Calculated properties

Formula, System, Theory, Remark, Result
"Ir(111), with a quarter layer of O in fcc hollows (2×2)", "N atom (bonded to 2 C and Si) of intact adsorbed SiH3(NEt2), coverage 0.98 per nm²", RPBE ΔSCF on r²SCAN+rVV10 geometries, "its lab check passed, but had no case like this; at best metastable, as a reacted form is lower", "N 1s binding energy (referenced to the Fermi level, calibrated to one measured line) 398.23 eV"
amorphous SiO2 with 4.1 OH per nm², "N atom (in a molecule with no bond to the surface; bonded to 2 H and C; accepting an H bond from O, donating 2 H bonds to O) of intact adsorbed tBuNH2, coverage 0.69 per nm²", PBEsol ΔSCF on r²SCAN+rVV10 geometries, "its lab check passed, but had no case like this; one small patch, and a learned potential made the glass; the surface is metastable, as it has a lower form; at best metastable, as a reacted form is lower", BE(N 1s) relative to E_vac of the surface prior to adsorption (single-line experimental calibration) 404.79 eV
AlN(10-10) surface with every topmost Al capped by one NH2 and every topmost N by one H, "surface N atom (bonded to H and Al, and to Zr of the adsorbate; accepting an H bond from N, donating an H bond to N; level with the adsorbate-free surface's top heavy atom) beside the adsorbed product of the step N-H* + ZrCp(NMe2)3 → N-Zr(C5H5)(NMe2)2* + HNMe2, θ = 1.08 nm⁻²", HSE06 ΔSCF on r²SCAN+rVV10 geometries, "its lab check passed, but had no case like this; the product may have lower forms", BE(N 1s) relative to E_vac of the surface prior to adsorption (single-line experimental calibration) 399.83 eV; N 1s chemical shift referenced to the substrate's own N 1s line -1.11 eV
"hydroxylated anatase TiO2(001), with 4.7 terminal OH per nm²", "N atom (bonded to 3 C; one of 2 alike) of intact adsorbed 1,3-dimethylimidazol-2-ylidene, coverage 0.78 per nm²", r²SCAN ΔSCF on r²SCAN+rVV10 geometries, "the real surface's full reconstruction is left out; at best metastable, as a reacted form is lower", BE(N 1s) relative to E_vac of the surface prior to adsorption (single-line experimental calibration) 406.41 eV